{"compound": "VPtS2Se2", "space_group": "P3m1", "method": "DFT-LDA", "DOS near E_F (about ±0.4 eV) [states/eV per atom]": 0.514, "spin polarization near E_F [%]": 43.68, "largest atomic spin magnetic moment [μB]": 1.038}